1. Au2CuSn3 [C2/m], -2.4% biaxial strain in the (100) plane: PET-MAD-S 1.6 (machine-learned potential) energy relative to the unstrained structure 9.673 meV/atom, average in-plane normal stress (+ tensile, − compressive) -3.100 GPa
2. Co2PdNiGe4 [#6], +0.75% isotropic strain within the (001) plane: PET-MAD-S 1.6 (machine-learned potential) energy relative to the unstrained structure 3.120 meV/atom, average in-plane normal stress (+ tensile, − compressive) 1.470 GPa
3. InAlO3 [#161], +4.5% isotropic strain within the (0001) plane: GGA-PBE energy relative to the unstrained structure 52.59 meV/atom, average in-plane normal stress (+ tensile, − compressive) 16.97 GPa
4. WGeSi [#6], +2% isotropic strain within the (001) plane: PET-OMAD-S (machine-learned potential) energy relative to the unstrained structure 15.56 meV/atom, average in-plane normal stress (+ tensile, − compressive) 8.543 GPa
5. In6GaAlN8 [P3m1], +3% biaxial strain in the (0001) plane, other dimensions held: MACE-MPA-0 (machine-learned potential) energy relative to the unstrained structure 23.27 meV/atom, average in-plane normal stress (+ tensile, − compressive) 7.835 GPa
6. TiW4 [#69], (001) in-plane biaxial strain of +1.6%, no out-of-plane cell relaxation: EAM (force field) energy relative to the unstrained structure 14.67 meV/atom, average in-plane normal stress (+ tensile, − compressive) 8.681 GPa
7. In4SbAs3 [#156], (0001) in-plane biaxial strain of +1.6%, no out-of-plane cell relaxation: GGA-PBEsol energy relative to the unstrained structure 5.428 meV/atom, average in-plane normal stress (+ tensile, − compressive) 1.783 GPa
8. GeSc2Se2Te2 [#119], +3% [100] uniaxial strain: PET-OMAD-S (machine-learned potential) energy relative to the unstrained structure 8.626 meV/atom, uniaxial tensile stress (negative in compression) 3.389 GPa
9. Ti4SeS7, sheet, +0.75% uniaxial strain along a shortest lattice vector: GFN1-xTB (tight binding) (remark: doubtful: the cells may differ in a second way, such as a distortion that only some of them made, so their differences needn't come from the stated change) energy relative to the unstrained structure 0.152 meV/atom, 2D uniaxial stress σ (positive in tension) 0.300 N/m
10. HfSSe [#156], +1% isotropic strain within the (0001) plane: MACE-MPA-0+D3(BJ) (machine-learned potential) energy relative to the unstrained structure 2.113 meV/atom, average in-plane normal stress (+ tensile, − compressive) 1.458 GPa
11. ZrS2, atomically thin sheet, +1% in-plane biaxial strain: GGA-PBE energy relative to the unstrained structure 1.712 meV/atom, avg. in-plane σ2D (tension > 0) 0.867 N/m
12. Bi2Sb2Se3STe2 [Pm], +1.5% shear strain between [100] and [010]: LDA energy relative to the unstrained structure 0.608 meV/atom, shear stress τ 0.468 GPa
13. TaNb3As2P2 [#8], -0.5% isotropic strain within the (001) plane: MACE-MPA-0 (machine-learned potential) energy relative to the unstrained structure 0.888 meV/atom, average in-plane normal stress (+ tensile, − compressive) -1.750 GPa
14. IrCo2NiAl4 [#47], -1.5% isotropic strain within the (001) plane: MACE-MPA-0 (machine-learned potential) energy relative to the unstrained structure 4.478 meV/atom, average in-plane normal stress (+ tensile, − compressive) -3.821 GPa
15. Cd3AlGaSnO8 [#8], +2% isotropic strain within the (010) plane: PET-OMAD-S+D3(BJ) (machine-learned potential) energy relative to the unstrained structure 7.256 meV/atom, average in-plane normal stress (+ tensile, − compressive) 4.771 GPa
16. Na2Si2O5 [Ccc2], +1% biaxial strain in the (001) plane, other dimensions held: MACE-MPA-0 (machine-learned potential) energy relative to the unstrained structure 1.452 meV/atom, average in-plane normal stress (+ tensile, − compressive) 1.587 GPa
17. YSc2In3N6 [#12], (010) in-plane biaxial strain of +1.5%, no out-of-plane cell relaxation: GGA-PBEsol energy relative to the unstrained structure 6.811 meV/atom, average in-plane normal stress (+ tensile, − compressive) 6.226 GPa
18. wurtzite CdSe [#186], +0.8% isotropic strain within the (0001) plane: bond-order (force field) energy relative to the unstrained structure 0.926 meV/atom, average in-plane normal stress (+ tensile, − compressive) 0.694 GPa
19. In3Ga2As5 [#8], -2% isotropic strain within the (100) plane: LDA energy relative to the unstrained structure 7.979 meV/atom, average in-plane normal stress (+ tensile, − compressive) -2.556 GPa
20. GaAl2Sb2As [#156], (10-10) in-plane biaxial strain of +3%, no out-of-plane cell relaxation: PET-OMAD-S (machine-learned potential) energy relative to the unstrained structure 18.26 meV/atom, average in-plane normal stress (+ tensile, − compressive) 3.448 GPa
21. Hf2Zr2CN3 [#166], -1.5% isotropic strain within the (0001) plane: PET-OMat-S (machine-learned potential) energy relative to the unstrained structure 7.711 meV/atom, average in-plane normal stress (+ tensile, − compressive) -6.912 GPa
22. potarite (PdHg) [#123], +4.5% isotropic strain within the (001) plane: PET-OMat-S (machine-learned potential) energy relative to the unstrained structure 12.40 meV/atom, average in-plane normal stress (+ tensile, − compressive) 1.705 GPa
23. Sr3Al2Sn2 [Immm], +3% biaxial strain in the (001) plane: MACE-MPA-0 (machine-learned potential) energy relative to the unstrained structure 12.21 meV/atom, average in-plane normal stress (+ tensile, − compressive) 1.925 GPa
24. Cd6S3SeTe2 [#156], +1% isotropic strain within the (11-20) plane: PET-OMat-S (machine-learned potential) energy relative to the unstrained structure 1.196 meV/atom, average in-plane normal stress (+ tensile, − compressive) 0.660 GPa
25. Pb2SnGe [#115], -1% [110] uniaxial strain: PET-OMAD-S (machine-learned potential) energy relative to the unstrained structure 0.243 meV/atom, uniaxial tensile stress (negative in compression) -0.235 GPa
26. In2Ga3AlN6 [#156], -0.8% isotropic strain within the (11-20) plane: GFN1-xTB (tight binding) energy relative to the unstrained structure 0.949 meV/atom, average in-plane normal stress (+ tensile, − compressive) -1.353 GPa
27. InGaSb2 [P3m1], -2.4% uniaxial strain along [11-20]: GGA-PBEsol energy relative to the unstrained structure 4.056 meV/atom, uniaxial tensile stress (negative in compression) -1.661 GPa
28. SnGe2N4 [#160], +0.8% isotropic strain within the (0001) plane: GGA-PBE energy relative to the unstrained structure 1.859 meV/atom, average in-plane normal stress (+ tensile, − compressive) 3.554 GPa
29. cubic perovskite KNiF3, +1.6% isotropic strain within the (001) plane: r²SCAN (remark: doubtful) energy relative to the unstrained structure 2.835 meV/atom, average in-plane normal stress (+ tensile, − compressive) 2.693 GPa
30. LaY2ScO6 [R3], -2% uniaxial strain along [11-20]: LDA energy relative to the unstrained structure 3.311 meV/atom, uniaxial tensile stress (negative in compression) -3.830 GPa
31. GeSSe [#156], -0.8% isotropic strain within the (0001) plane: SevenNet-l3i5+D3(BJ) (machine-learned potential) energy relative to the unstrained structure 1.164 meV/atom, average in-plane normal stress (+ tensile, − compressive) -1.169 GPa
32. PbCd5S3Se3 [#8], [100]–[010] shear strain: +0.75%: GGA-PBEsol energy relative to the unstrained structure 0.028 meV/atom, shear stress τ 0.046 GPa